1. amorphous SiO2 with 1.4 free OH per nm², etch step (*O)3SiF + HF(g) + H2O(g) → (*O)2SiF2 + *OH + H2O(g) (HF breaking the Si-O back bond, with H2O as the proton's relay), at the Si that starts bonded to F at 1.58, O at 1.63, O at 1.63 and O at 1.65 Å, whose 1.65 Å bond breaks, 1.45 nm² cell: HSE06-D3(BJ)//r2SCAN+rVV10 (remark: not checked against measurements; one patch of a glass that a learned potential made; one site of one small amorphous model; the surface is metastable, as it has a lower form) co-adsorption energy of both molecules before reaction (negative if bound) -1.05 eV, reaction energy (from the separated reactants to the separated products, at the best site found) -2.04 eV